First-principles data

Q: What does transition-state theory on HSE06-D3(BJ)//r²SCAN+rVV10 give for the reaction P(SiH3)3(g) → P(SiH3)2* + SiH3* (dissociative adsorption) at two bonded surface atoms (bare Si and bare Si) on otherwise H-covered Si(110) (1.25 nm² cell) (remark: r2SCAN+rVV10 missed its lab check on barriers)?
A: The log10 of the rate coefficient in s⁻¹ for crossing the barrier out of the adsorbed state at 400 °C is 11.5, the log10 of the rate coefficient in s⁻¹ for crossing the barrier out of the adsorbed state at 600 °C is 11.8, the log10 of the rate coefficient in s⁻¹ for crossing the barrier out of the adsorbed state at 800 °C is 11.9 and the log10 of the rate coefficient in s⁻¹ for crossing the barrier out of the adsorbed state at 1000 °C is 12.1.

Q: What does transition-state theory on r²SCAN+rVV10 give for the etch step (*O)3SiBr + HF(g) + H2O(g) → (*O)2SiBrF + *OH + H2O(g) (HF breaking the Si-O back bond, with H2O as the proton's relay) on OH-terminated SiO₂(101) (α-cristobalite, single silanols, 4.9 OH nm⁻²) (1.63 nm² surface cell) (remark: this method missed its lab check on barriers; the products lie above the transition state)?
A: The common logarithm of the rate coefficient in s⁻¹ for crossing the barrier from the adsorbed state at 25 °C is -11.8, the common logarithm of the rate coefficient in s⁻¹ for crossing the barrier from the adsorbed state at 250 °C is -1.5 and the common logarithm of the rate coefficient in s⁻¹ for crossing the barrier from the adsorbed state at 600 °C is 3.9.